Computed values

Q: What does harmonic transition-state theory on r2SCAN+rVV10//rev-vdW-DF2 give for CH3CHCH3(ads) → CH3CHCH2(ads) + H(ads) on Ti5Si3(0001) with mixed Si/Ti termination (remark: the same calculation in rev-vdW-DF2 missed its lab check on barriers; run without spin, with rev-vdW-DF2's change with spin added; the program warned about an electronic state; the barrier may be too low, as DFT didn't follow the whole path)?
A: The log10 of the forward rate coefficient in s⁻¹ at 200 °C is 5.0, the log10 of the forward rate coefficient in s⁻¹ at 300 °C is 6.4, the log10 of the forward rate coefficient in s⁻¹ at 400 °C is 7.3 and the log10 k_b (s⁻¹ per site, unit coverages) at 300 °C is -2.3.

Task: estimate the DFT (r2SCAN) result for an O vacancy near the interface of orthorhombic HfO2(100) on amorphous SiO2 (0.3 Å into the orthorhombic HfO2 from interface 2, at a site bonded to 2 Hf + 1 Si, Fermi level at the VBM of orthorhombic HfO2, against O2 molecules) (remark: one site in one model; not checked against measurements).
Answer: formation energy for a defect charge of 0 5.80 eV, formation energy for a defect charge of -1 10.15 eV and formation energy for a defect charge of -2 14.86 eV

Q: What does HSE06-D3(BJ)//r2SCAN+rVV10 give for the ligand transfer O* + COF2 → O-COF* + F*, which hands F to a top Zr atom (originally bonded to 6 O) on m-ZrO2(-111), clean surface (1.33 nm² surface cell) (remark: not checked against measurements; the ligand ends on another atom)?
A: The product energy with respect to the separated reactants is -2.84 eV.

Task: estimate the HSE06 on r2SCAN+rVV10 geometries result for Sr-doped tetragonal (P42/nmc) Hf0.5Zr0.5O2 with Sr on 3.12% of cation sites and compensating vacancies on 1.56% of O sites (coherent with the (111) plane of the polar phase at -1% biaxial strain, in its own most stable orientation, one SQS supercell (Zr16Hf15SrO63)) (remark: the same calculation in r2SCAN+rVV10 missed its lab check; the tetragonal cell is distorted, and is tetragonal only on average).
Answer: film energy relative to the polar orthorhombic phase (Pca2_1) film 27.1 meV per formula unit

Task: estimate the RPBE on r2SCAN geometries result for one impact of a neutral 50 eV Ar atom on bare Cu(100) (incident along the normal, on a line that passes 0.95 Å from Cu at the top and 1.75 Å from Cu at the top, slab at 0 K, at the moment of the greatest force on the projectile) (remark: not checked against measurements; one trajectory, not a mean).
Answer: PE vs. resting slab + distant projectile 20.99 eV

Q: What does PBE0-D4//rev-vdW-DF2 give for solid Mg(C7H19Si2)2(C4H10O) (C7H19Si2 has SMILES C[Si](C)(C)[CH-][Si](C)(C)C, C4H10O has SMILES CCOCC) (molecular solid, space group C2221, 2 formula units in the primitive cell) (remark: the same calculation in rev-vdW-DF2 missed its lab check on differences between like compounds)?
A: The ΔE_sub (static, no vibrations) is 132.6 kJ mol⁻¹, the ΔH_subl at 298 K (est., static energy less 2RT) is 127.6 kJ mol⁻¹ and the ΔE_disp (D4 part of the static sublimation energy) is 140.2 kJ mol⁻¹.

Task: estimate the harmonic transition-state theory on r2SCAN+rVV10//rev-vdW-DF2 result for COOH* → CO2* + H* on the Al-terminated Ni2Al3(10-11) surface (remark: the same calculation in rev-vdW-DF2 missed its lab check on barriers).
Answer: log10 of the forward rate coefficient in s⁻¹ at 200 °C 3.5, log10 of the forward rate coefficient in s⁻¹ at 300 °C 5.1, log10 of the forward rate coefficient in s⁻¹ at 400 °C 6.2 and log10 k_b (s⁻¹ per site, unit coverages) at 300 °C -3.3

Task: estimate the r2SCAN+rVV10 result for the reaction Zr-O + H2 → Zr-H + H-O of one molecule with one Zr-O bond in Zr2Al2O7 in the amorphous state (at one 2.12 Å bond picked for a low transition state, with the attacked Zr bonded to 6 O, and the leaving O to 2 Al and 1 Zr at angles of 108° and 130° to the bond, at the transition state) (remark: a learned potential made the glass; the attacked bond doesn't fully break).
Answer: q_Bader(attacked Zr) 2.63 e, Bader charge on the leaving O atom -1.48 e, Bader charge of the molecule's attacking hydrogen -0.54 e and net Bader charge on the transferring H 0.50 e

Q: What does r2SCAN on r2SCAN+rVV10 geometries give for Mo-site-doped 2H-MoTe2 (P63/mmc) with an atomic ratio W/(Mo + W) of 4.17% (5.4×10²⁰ cm⁻³) (layered bulk, periodic dopants (q = 0), undoped r2SCAN+rVV10 cell, w/o SOC) (remark: not checked against measurements)?
A: The number of free carriers per dopant atom in the host bands is 0.00.

Task: estimate the LDA on r2SCAN+rVV10 geometries result for ferroelectric orthorhombic (Pca2_1) Hf0.5Zr0.5O2(111) sandwiched between short-circuited Rh(111) electrodes (6 cation planes thick, ordered alloy, fcc Rh strained to fit the film, abrupt single-domain model, polarization counted from cubic fluorite, with 1 O removed for each outermost cation at its top interface, at the top electrode) (remark: the same calculation in r2SCAN+rVV10 missed its lab check; includes any change in the interface's bonding).
Answer: electron barrier with polarization pointing away from the electrode minus that with it pointing toward the electrode 0.26 eV

Task: estimate the optB88-vdW//rev-vdW-DF2 result for the reaction Ni(acac)2* → Ni(acac)* + acac* on Al/Ni-terminated NiAl(110) precovered with 4.9 C2H5 per nm² (1.64 nm² cell, acac: acetylacetonate) (remark: the same calculation in rev-vdW-DF2 missed its lab check on clean surfaces' barriers; the layer rearranges into a higher form than its reference, and a lower one may exist; getting through the layer probably has a higher barrier; DFT didn't follow the whole path; it binds differently on the clean surface; the clean surface's value is doubtful).
Answer: ΔΔE_TS (covered − clean, each vs. gas phase) 1.02 eV

Q: What does rev-vdW-DF2 give for the reaction Ni(tmeda)Cl2* → Ni(tmeda)Cl* + Cl* on Ni/Si-terminated NiSi(111) precovered with 3.9 I per nm² (1.54 nm² cell, tmeda: tetramethylethylenediamine)?
A: The length of the breaking Ni-Cl bond in the transition state is 2.71 angstrom, the transition-state imaginary-mode wavenumber with immobile slab atoms, sign dropped is 23 1/cm, the Bader charge on the adsorbate in the transition state (net) is -0.36 e and the zero-point energy correction to the forward activation energy is 0.00 eV.

Q: What does optB88-vdW//rev-vdW-DF2 give for the elementary step Si3H8* → SiH3SiHSiH3* + H* on the Si termination of tetragonal WSi2(112) at 6.4 nm⁻² Br precoverage (surface cell area 1.24 nm²) (remark: the same calculation in rev-vdW-DF2 missed its lab check on clean surfaces' barriers; the layer has a lower arrangement that the search missed; the surface itself rearranges; the layer rearranges into a higher form than its reference, and a lower one may exist)?
A: The E_TS relative to the gas-phase reactant is 0.55 eV and the ΔΔE_TS (covered − clean, each vs. gas phase) is 0.79 eV.

Task: estimate the PBEsol ΔSCF on HSE06 geometries result for an added F atom (bonded to 1 Si at 1.61 Å; 0.3 Å into the amorphous SiO2 from the interface) at a Si dangling bond (backed by two Si and one Ge) with added F (charge 0; 0.3 Å into the Si0.75Ge0.25 from the interface) in a stack of SiO2/Si0.75Ge0.25(110) strained to Si (remark: atoms' shifts narrowly missed their lab check; one small model of the interface).
Answer: F 1s BE referenced to the Si0.75Ge0.25 VBM (calibrated to a single experimental peak) 685.25 eV

Q: What does rev-vdW-DF2 give for the band of the rock of CH3 bonded to Si (mixed with the antisymmetric Si-C stretch of CH3 bonded to Si; the 2nd highest in wavenumber of 3 such; 2 modes per cell) at the reacting site after the step Si-H* + SiMe3Cl → Si-SiMe3* + HCl on Si(100)-(2×1), with one H on each dimer atom (1.2 nm² cell) (remark: not checked against measurements; the product may have lower forms)?
A: The absolute IR intensity A per cell (E-field perpendicular to the surface) is 0.3 km/mol.

Task: estimate the r2SCAN+rVV10//rev-vdW-DF2 result for the dissociation of adsorbed MoO2Br2 into adsorbed MoO2Br and Br on CH3-precovered Mo(321) (7.2 CH3 per nm²) (surface cell area 1.11 nm²) (remark: the same calculation in rev-vdW-DF2 missed its lab check on clean surfaces' barriers; the layer rearranges into a higher form than its reference, and a lower one may exist; the search may have missed a lower arrangement of the layer; the clean surface's value is doubtful; further bonds break past the saddle).
Answer: ΔΔE_TS (covered − clean, each vs. gas phase) 3.59 eV

Q: What does rev-vdW-DF2 give for the band of the C-C stretch of CH3 bonded to C (one mode per cell) at the reacting site after the step O-SiMe3* + AlMe2(OiPr) → O-AlMe(OiPr)* + SiMe4 (earlier: SiMe3(NMe2) binds at O-H and loses NMe2 as HNMe2) on α-cristobalite SiO2(101) with 4.9 single silanols per nm² (1.6 nm² cell) (remark: the product may have lower forms)?
A: The mean length of the bonds involved in the stretch is 1.524 angstrom.

Q: What does HISS give for interstitial H near the nitrided SiO2/4H-SiC(11-20) interface (4H-SiC side of interface 1, 3.7 Å deep, C_1Si_1 in the +1 state, Si_3 in the -1 state) (remark: one site in one model; the same calculation in HSE06 missed its lab check)?
A: The effective Hubbard correlation energy U of the defect at charge 0 is -1.11 eV.

Task: estimate the r2SCAN+rVV10 result for Te-In-In-Se-Se-In-In-Te (bottom to top) In2SeTe bilayer of GaSe-type layers in AbbA CbbC stacking (site order: bottom to top, uppercase = anion) (remark: not checked against measurements).
Answer: VBM energy at 0.12 of the way from Γ to K, with the vacuum level above the slab set to zero -5.431 eV, share of the VBM partial charge density in layer 1 from the bottom 50 %, share of the VBM partial charge density in layer 2 from the bottom 50 %, energy of the conduction band bottom at the zone centre with the top-side vacuum level set to zero -4.251 eV, fraction of the CBM probability density in layer 1 from the bottom 50 % and fraction of the CBM probability density in layer 2 from the bottom 50 %

Q: What does hybrid DFT (HSE06) give for a vacancy of Se next to a vacancy of Zn in zinc-blende ZnSe (space group F-43m) (in its lowest form at each charge) (remark: not checked against measurements)?
A: The Ω_rel at q = 0 is 3.1 Å³, the strain derivative of the formation energy in charge state 0 under tensile biaxial strain in the (001) plane is -10 meV/%, the minimum ∂E_form/∂ε over orientations, uniaxial tension along [110] with lateral relaxation, charge state 0 is -13 meV/% and the rate of change of the formation energy with uniaxial-stress tensile strain along [110], q = 0, highest value over orientations is 3 meV/%.

Q: What does RPBE give for Nb segregated at the Σ5 (310)[001] symmetric tilt grain boundary in fcc Rh (solute coverage of one atom per 0.91 nm²) (remark: the same calculation in r2SCAN missed its lab check)?
A: The minimum segregation energy over all sites, relative to a substitutional site in bulk Rh (negative if bound) is -0.20 eV.

Q: What does PBEsol at r2SCAN's lattice give for the beryllium–lithium complex (Be_Ga–Li_i) in cubic gallium arsenide (0 charge state, C_3v configuration) (remark: may depend on the cell's size and k-points)?
A: The minimum Be-As bond distance at the defect site is 2.239 angstrom and the length of the defect's Li-Be bond is 2.421 angstrom.

Task: estimate the PBEsol on HSE06 geometries result for B on C's site next to Mg on Si's site in 4H-SiC (space group P63mc) (4H polytype, charge 0, spin 1/2, on the hexagonal site of Si and the quasi-cubic site of C, about C1 symmetry, nucleus: Mg with 3 C at 2.05 to 2.15 Å and 1 B at 2.29 Å, part of the defect, 2.15 Å from the atom with the most spin) (remark: this charge is never the stable one).
Answer: ²⁵Mg NQCC -17.9 MHz and spin density integrated over the atom's Voronoi cell 0.031 electrons

Task: estimate the one-shot HSE06 on r2SCAN+rVV10 orbitals and geometries result for a free-standing (100) film of 8 cation layers cut from rock salt (Fm-3m) ZnO (2×2 cell, with 2 HF taken up on each face per 36 Å² cell) (remark: not checked against measurements; sensitive to the arrangement of H).
Answer: IE shift vs. bare film (from bulk E_v, avg. of both faces) -1.02 eV